Computed values

Crystal; System; Theory; Remark; Binding energy of the Pd 3d5/2 photoemission line (zero at the Fermi level, calibrated using one measured line) [eV]; Pd 3d5/2 core-level shift with respect to the substrate line [eV]
bare Pd(111); "surface Pd atom (bonded to H and 9 Pd, and to As of the adsorbate; 0.1 Å above the adsorbate-free surface's top heavy atom) beside reacted AsH3 (split into As (on Pd) and 3 × H (on Pd)), coverage 0.95 per nm²"; PBEsol ΔSCF on r²SCAN+rVV10 geometries; "its lab check passed, but had no case like this; other products may be lower"; 335.81; 0.73